Simulation summary

| Formula | System | Method | Remark | E_ads of the molecule (negative = bound) [eV] |
|---|---|---|---|---|
| amorphous SiO2 surface with an OH density of 4.1 nm⁻² | tricarbonyl(1,3-cyclohexadiene)ruthenium adsorbed on a full inhibitor layer of acetic acid (bound by AcOH + OH* → C2H3O2* + H2O; 3.4 per nm²), less one molecule per cell,, 1.45 nm² supercell | ωB97M-V//r2SCAN+rVV10 | not checked against measurements; one patch of a glass that a learned potential made; the slab has a lower form | -0.75 |